Simulation summary

Formula, Space group, System, Functional, Result, measured
CrSi2, Fm-3m, -, PET-OMat-S (machine-learned potential), formation energy 0.17 eV per atom, "CrSi2 (P6222): formation enthalpy -80 kJ/mol, or -0.276 eV/atom (298 K)"
rhombohedral MgCdTe2, "R3m, #160", "-3% equibiaxial strain in (0001), other strain components zero", HSE06@PBE, calculated band gap 2.29 eV, -